First-principles data

gaseous Co(CF3)(CO)3, name: tricarbonyl(trifluoromethyl)cobalt; B2GP-PLYP-D3(BJ)//ωB97X-D3(BJ) (remark: a ground state's spin is unsure); electronic energy of the triplet relative to the singlet 0.80 eV